First-principles data

NaAu₄Cd₂ in I4/mmm | phonons alone in PBEsol, at 300 K | electron MFP at 300 K: 21.1 nm
Ce₃BC₃ in P4/mmm | phonons alone in PBEsol, at 300 K | electron MFP at 300 K: 8.7 nm
RhZr₂N₂ in I4/mmm | phonons alone in PBEsol, at 300 K | electron MFP at 300 K: 8.9 nm
NaCu₂P₂ in I4/mmm | phonons alone in PBEsol, at 300 K | electron MFP at 300 K: 17.7 nm